Calculated properties

MoSeTe [P6$_3$mc], two-dimensional (2D) nanosheet, 2L / MS2 (remark: doubtful) / ionization potential: 5.68 eV
TiSi$_2$ (titanium disilicide), thin (001)-oriented layer, ~7 Å thick, outermost Si replaced by Al / PBE / work function φ: 4.42 eV
ordered Zr$_{0.5}$Ti$_{0.5}$Si$_2$(110) slab [F222], t$_{film}$ = 4.3 Å / PBE / surface energy σ: 1.74 J/m^2
murashkoite (iron monophosphide), neutral Va$_{Fe}$ center, 32 atoms/cell / PBEsol / DOS near E$_F$ (about ±0.4 eV): 0.477 states/eV per atom / spin polarisation near the Fermi level: -4.24 % / cell spin magnetic moment: 1.252 μB / largest local spin magnetic moment μ$_{spin}$: 0.598 μB
SnMgTiTe$_4$, two-dimensional (2D) nanosheet / PBE (remark: doubtful) / work function φ: 4.83 eV
K$_3$ClI$_2$ [P$\bar{3}$m1], Te$_{I}$ center, substitution level 1/8 / r²SCAN / substitution energy E$_{sub}$: 2.71 eV
ordered Mg$_{0.5}$Zn$_{0.5}$O [P3m1], Ga$_{Zn}$ center, substitution level 1/9 / PBE / unit-cell edge length a: 3.306 Å / cell length c: 5.224 Å / average distance from the dopant site to its 4 nearest neighbors: 1.910 Å / volumetric strain based on volume per atom: 0.828 %
Nowotny–Juza LiCdAs(110) slab, t$_{film}$ = 4.5 Å / HSE06 / conduction band minimum below the vacuum level: 3.04 eV
Sr$_2$N (strontium subnitride) [R$\bar{3}$m], B$_{N}$ center, 14.3% B doping / PBE+D3 / DOS near E$_F$ (about ±0.4 eV): 0.518 states/eV per atom
Ge$_2$N$_2$O(010) slab [Cmc2$_1$], t$_{film}$ = 5.8 Å / SevenNet-l3i5 (machine-learned potential) / surface energy σ: 1.58 J/m^2
MnVC$_2$ [P$\bar{6}$m2] / optB88-vdW / DOS near E$_F$ (about ±0.4 eV): 0.457 states/eV per atom
beta-silicon nitride(0001) slab, t$_{film}$ = 4.4 Å / PW91 (remark: doubtful: it includes the strain energy of another functional's geometry) / surface energy σ: 2.84 J/m^2 [observed: Si3N4 (phase not stated): mean surface energy = 1.8 J/m² (powder, clean, not oxidised)]
HfSiC$_2$(11$\bar{2}$0) slab [R3m], t$_{film}$ = 11.5 Å / PBE / conduction band minimum below the vacuum level: 3.05 eV
LaY$_3$Al$_4$O$_{12}$ [Im$\bar{3}$m] / PBEsol / computed band gap: 2.90 eV
V$_4$Co$_2$Ni$_2$Si$_3$Ge [Fmm2] / r²SCAN / magnetization M: 0.17 Bohr magnetons per atom
HfSn(11$\bar{2}$0) slab [R$\bar{3}$m], t$_{film}$ = 11.2 Å / PBEsol / DOS near E$_F$ (about ±0.2 eV): 0.862 states/eV per atom
BeZn [R$\bar{3}$m] / PBEsol / DOS near E$_F$ (about ±0.4 eV): 0.185 states/eV per atom / Drude ħω_p (rms average over x, y and z): 5.458 eV / Drude plasma frequency for light polarized in the basal plane: 5.399 eV / unscreened plasma frequency along c: 5.572 eV / ρ × λ (directional average): 15.57 10⁻¹⁶ Ω m² / in-plane ρ$_0$ × λ (⊥ c): 15.66 10⁻¹⁶ Ω m²
ordered Sn$_{0.4}$Si$_{0.6}$C [Cm] / HSE06@PBE / computed largest energy gap near the Fermi level: 1.870 eV / computed highest occupied to lowest unoccupied eigenvalue gap: 1.870 eV
Ga$_3$As$_2$P(100) slab [I$\bar{4}$m2], t$_{film}$ = 8.0 Å / r2SCAN+rVV10 / surface energy σ: 0.90 J/m^2
WMoS$_2$Se$_2$ [Cm], two-dimensional (2D) nanosheet, 1-layer slab / PBE+D3(BJ) (remark: doubtful) / ionization potential: 5.13 eV
CdZnSeS [I2$_1$2$_1$2$_1$] / PBE / unit-cell edge length a: 5.794 Å / lattice constant b: 5.804 Å / cell length c: 11.75 Å
Sc2Ge2Te5 [P-3m1], I substituting for Te (next to 3 Sc), 1 in 20 / rev-vdW-DF2 (remark: doubtful) / cell spin magnetic moment: 0.166 μB / largest local spin magnetic moment μ$_{spin}$: 0.027 μB
hexagonal zinc telluride(10$\bar{1}$0) slab [P6$_3$mc], t$_{film}$ = 14.8 Å / SevenNet-0+D3(BJ) (machine-learned potential) / surface energy σ: 0.41 J/m^2 [observed: ZnTe (F-43m): surface energy = 0.56 J/m² ((110) face, fracture energy, fracture experiments)]
HfSi5C4Ge2 [Pmm2] / GFN1-xTB (tight binding) / DOS near E$_F$ (about ±0.4 eV): 0.065 states/eV per atom
L12 Ni$_3$Fe / SCAN / DOS near E$_F$ (about ±0.4 eV): 0.614 states/eV per atom / spin polarisation near the Fermi level: -58.01 % / largest local spin magnetic moment μ$_{spin}$: 3.153 μB [observed: ordered moment = 3.1 μB (single crystal, for Fe, 300 K, atomically ordered, neutron scattering)]
InGa$_2$PSb$_2$(010) slab [Imm2], t$_{film}$ = 8.6 Å / WC / ionization potential: 4.44 eV
In$_2$Al$_3$As$_4$P [Imm2] / PBE+D3 (remark: doubtful: it includes the strain energy of another functional's geometry) / E$_{mix}$ (ref. In$_2$Al$_3$P$_5$ and In$_2$Al$_3$As$_5$, both Imm2): -0.095 meV/atom
Au$_3$PS$_3$ [R3c], neutral Va$_{P}$ center, 28-atom supercell, referenced to the pure elements / PET-OMat-S (machine-learned potential) / E$_{form}$: 2.27 eV
HfZrS$_2$Se$_2$ [P$\bar{3}$m1], Cl$_{Se}$ center, substitution level 1/8 / rVV10 / computed largest energy gap near the Fermi level: 0.526 eV / computed highest occupied to lowest unoccupied eigenvalue gap: 0.000 eV
SrCu$_2$N$_2$ [P2/m] / MACE-MPA-0 (machine-learned potential) / bulk modulus B$_0$: 77 GPa
zircon-type calcium chromate, neutral Va$_{O}$ center, 36-atom supercell, referenced to the pure elements / r2SCAN+rVV10 (remark: doubtful: it includes the strain energy of another functional's geometry) / E$_{form}$: 4.13 eV
Cd$_4$P$_6$ICl [C2] / PBE / calculated density: 4.589 g cm⁻³ / mean distance to the closest neighbouring atom: 2.450 Å / unit-cell edge length a: 8.256 Å / lattice constant b: 9.303 Å / cell length c: 7.632 Å / β (conventional cell): 99.94 deg